DFT results

compound  symmetry  case  experiment  method  remark  result
ordered Si0.5Ge0.5  C2/c, monoclinic  (100) face, 9.6 Å thick hydrogen-passivated film  -  DFT (PBEsol)  -  ionization potential 4.6 eV
Nb2N  P-3m1  -  -  r2SCAN meta-GGA  -  density of electronic states g(E) within roughly 0.4 eV on either side of the Fermi level 0.459 states/eV per atom
In2AlAs2Sb  Imm2, orthorhombic  (010) face, 4.3 Å thin film  -  DFT-LDA  -  ionization potential 5.0 eV
ordered In0.5Al0.5N  P3m1, trigonal  (11-20) face, 9.8 Å thin film  -  DFT (PBE)  -  electron affinity 4.1 eV
Ge4STe3  Pm  neutral Ge-on-Te antisite (site 3 of 3), 32-atom cell  -  r2SCAN meta-GGA  -  average outward relaxation of the first-neighbor shell around the defect -0.272 Å; largest displacement of a host atom 0.593 Å
CoPtSi2  Pmn21, orthorhombic  (100) face, 5.1 Å thin film  -  PW91  -  E_vac − EF 4.7 eV
ordered W0.5Mo0.5O3  Pm, monoclinic  F-on-O substitution (F_O) (site 2 of 6), 1 in every 24, with +3% equibiaxial strain parallel to (001) in the ordered crystal's frame  -  DFT-LDA  doubtful: it includes the strain energy of another functional's geometry  energy of substitution -0.8 eV
Ga6AsP3N2  P1, triclinic  -  -  DFT (PBEsol)  -  enthalpy of formation -0.4 eV/atom
Ga6PNAs3Sb  P1, triclinic  -  -  DFT (PBE)  -  density of electronic states g(E) within roughly 0.4 eV on either side of the Fermi level 0.082 states/eV per atom
Li2Fe2PAs  P4mm, tetragonal  Mg-on-Li substitution (Mg_Li) (next to 4 As, 4 Fe and 1 P), 25% Mg substitution  -  DFT (PBE)  -  density of electronic states g(E) within roughly 0.4 eV on either side of the Fermi level 0.492 states/eV per atom
HfZr2CN2  P-3m1, trigonal  Si-on-C substitution (Si_C), sublattice concentration 1/4  -  DFT (PBEsol)  -  density of electronic states g(E) within roughly 0.4 eV on either side of the Fermi level 0.303 states/eV per atom
ordered WS1.5Se0.5  Pm, monoclinic  two-dimensional crystal, layer count 1  -  r²SCAN+rVV10  -  electron affinity 3.8 eV
4H-ZnS  P63mc, hexagonal  (11-20) face, 7.6 Å thin film  ZnS (phase not stated): electron affinity 3.9 eV (300 K)  PBE0  -  electron affinity 2.7 eV
NiGe  R-3m, rhombohedral  (11-20) face, 5.6 Å thin film  -  SevenNet-0 (machine-learned potential)  -  surface energy σ 0.8 J m⁻²
ZnPtAs2  R3m, rhombohedral  (11-20) face, 8.0 Å thin film  -  DFT (PBEsol)  -  density of electronic states g(E) within roughly 0.2 eV on either side of the Fermi level 0.328 states/eV per atom
CsRbBa2I6  Pmn21, orthorhombic  -  -  DFT-LDA  doubtful: it includes the strain energy of another functional's geometry  enthalpy of formation -2.0 eV/atom